First-principles data

YSc3Sb4 (space group Cmmm) / TM / DOS within ~0.4 eV of EF 0.189 states/eV per atom